Computed values

Al(N(CH3)2)2(acac)* dissociation into Al(N(CH3)2)2* and acac* on Al/Ru-terminated RuAl(110), acac: acetylacetonate
functional: rev-vdW-DF2
breaking Al-O bond distance at the TS: 2.53 Å
TS imaginary mode frequency with a frozen slab (absolute value): 105 1/cm
Bader charge on the adsorbate in the transition state (net): -0.92 e
ZPE difference between transition state and initial state: -0.08 eV

reaction AlH(dmap)* → AlH* + dmap* on Al/Cu-terminated θ-CuAl2(101), dmap: 1-dimethylamino-2-propoxide
functional: rev-vdW-DF2
remark: the surface itself rearranges; DFT didn't follow the whole path
breaking Al-O bond distance at the TS: 2.51 Å
TS imaginary mode frequency with a frozen slab (absolute value): 53 1/cm
Bader charge on the adsorbate in the transition state (net): -0.43 e
ZPE difference between transition state and initial state: -0.04 eV